Nb2O5 (Pmmn), (010) surface, 13.0 Å film / PBEsol / surface energy: 0.79 J/m²